A neutral missing Mg atom (VMg) (next to 10 Mg and 2 Mn) in hexagonal GaMnMg14 (P-6m2, #187) (pure-element reservoirs, 48-atom supercell) was studied in DFT-PBEsol, where its E_form equals 1.0 eV. Within hybrid DFT (HSE06), a neutral Mg-on-Y antisite in D019 Mg3Y (P63/mmc) (24-atom cell, Y-rich) (remark: doubtful: it includes the strain energy of another functional's geometry) is found to have an E_form of 0.9 eV. A neutral Ta-on-Co antisite (TaCo) in cubic ZnCoRhTa (F-43m, #216) (pure-element reservoirs, 32-atom supercell) was studied in r2SCAN+rVV10 (remark: doubtful), where its E_form equals 1.2 eV. A neutral missing Cs atom (VCs) in tetragonal ordered Cs0.5Rb0.5LiSe (P4mm, #99) (pure-element reservoirs, 48-atom supercell) was studied in PET-OMat-S (machine-learned potential), where its E_form equals 1.5 eV. A neutral missing Rb atom (VRb) in tetragonal CrRb2H5 (P4/mmm, #123) (pure-element reservoirs, 32-atom supercell) was studied in DFT-PBEsol (remark: not the ground state), where its E_form equals 3.1 eV. Within GAM, a neutral missing Ta atom (VTa) (site 2 of 2) in monoclinic ordered Ta0.5Nb0.5P (C2, #5) (pure-element reservoirs, 36-atom supercell) (remark: doubtful: it includes the strain energy of another functional's geometry) is found to have an E_form of 4.8 eV. A neutral N vacancy (site 3 of 3) in W7MoN8 (P2) (32-atom cell, from the pure elements) was studied in DFT (r2SCAN), where its E_form equals -0.1 eV. Within MACE-MPA-0 (machine-learned potential), a neutral missing O atom (VO) (10-fold site) in rhombohedral PuSrO4 (R-3m, #166) (pure-element reservoirs, 24-atom supercell) is found to have an E_form of -0.4 eV. A neutral Y-on-Mg antisite (YMg) (site 1 of 2) in tetragonal Y3Mg2 (P4/mmm, #123) (Y-rich environment, 40 atoms per supercell) was studied in hybrid DFT (HSE06) (remark: doubtful: it includes the strain energy of another functional's geometry), where its E_form equals 0.7 eV. Within DFT-PBEsol, a neutral missing Ru atom (VRu) in tetragonal Al3Cu2Ru (P4/mmm, #123) (pure-element reservoirs, 24-atom supercell) is found to have an E_form of 2.1 eV. A neutral missing S atom (VS) (next to 1 Bi and 2 Sb) in a sheet of ordered BiSbS1.5Te1.5 (pure-element reservoirs, 20-atom supercell) was studied in DFT (r2SCAN), where its E_form equals 1.3 eV. Within DFT-PBEsol, a neutral Ga-on-Cu antisite (GaCu) in orthorhombic GaCu2Ni3 (Cmmm, #65) (pure-element reservoirs, 36-atom supercell) is found to have an E_form of -1.1 eV.